DFT results

Compound; Symmetry; Case; Functional; Result
GeB₂O₅; No. 5; -; r²SCAN; net spin moment 0.00 μB per atom
Sc₇S₈; No. 225; -; r²SCAN; "shear modulus μ 63 GPa; Young's modulus of elasticity 155 GPa"
ZnAg₂O₂; No. 92; temperature: 300; r²SCAN; c-axis κ_lat at room temperature from first-principles Boltzmann transport (r²SCAN) 3.41 W/mK
AlSi₃₁C₂₈N₄; No. 215; -; r²SCAN; net spin moment 0.00 μB per atom
trifluoroamine oxide; No. 160; -; HSE06+D3; "theoretical minimum vertical gap between the valence and conduction bands 8.44 eV; ρ 1.71 g cm⁻³; ΔE vs. competing phases 5 meV/atom"
diantimony tritelluride; No. 164; temperature: 600, bands: hse06, carriers: electrons, doping: 19; r²SCAN's bands fitted to HSE06's (with spin-orbit coupling); HSE06+SOC band gap of the bands used 0.16 eV
(201)-oriented Ga₂Mg₆N surface; No. 123; -; r²SCAN; surface energy γ 0.98 J/m^2
W2Os2N; R-3m; -; vdW-DF-cx; formation enthalpy -0.19 eV atom⁻¹
CuPN₂; No. 122; -; r²SCAN; compression modulus 222 GPa
(110)-oriented Ga₂LuLaBa₂O₈ surface; No. 4; -; r²SCAN; surface energy γ 1.10 J/m^2
Pb₃TlCa₄; No. 139; -; r²SCAN; "shear modulus μ 23 GPa; Young's modulus of elasticity 58 GPa"
Sr2AlNbO6; Fm-3m; temperature: 300; Boltzmann equation in r²SCAN; "average lattice thermal conductivity at room temperature from the Boltzmann transport equation with r2SCAN 8.83 W/mK; lowest directional κ_L at room temperature (r2SCAN) 8.80 W/mK; anisotropy factor κ_lat(max)/κ_lat(min) at room temperature from the BTE with the r2SCAN meta-GGA 1.00; average phonon broadening relative to mode frequency at room temperature from the BTE with the r2SCAN functional 2.10 %; proportion of κ_L due to wave-like phonon tunnelling at room temperature (Boltzmann equation, r2SCAN) 8.77 %"